Computed values

At the r2SCAN+rVV10 with HSE06 band edges level, CaGa2As2(11-20)/BaSiF6(11-20) shows a valence offset (film less substrate) of 7.72 eV and a conduction offset (film less substrate) of -2.19 eV.
At the r2SCAN+rVV10 with dielectric-dependent hybrid r2SCAN band edges level, AlInP2(100) [zincblende (110)]/InGaP2(112) [zincblende (110)], fit 3 (remark: not checked against measurements) shows a valence offset (film less substrate) of -0.28 eV and a conduction offset (film less substrate) of 0.19 eV.
At the r2SCAN+rVV10 with HSE06 band edges level, P-3m1 MgI2(0001) on Pnma YCrO3(110) shows a valence offset (film less substrate) of -1.43 eV and a conduction offset (film less substrate) of -1.72 eV.
At the r2SCAN+rVV10 with HSE06 band edges level, hexagonal CuAlO2(11-20)/NaNO3(10-11) shows a valence offset (film less substrate) of 3.21 eV and a conduction offset (film less substrate) of 1.58 eV.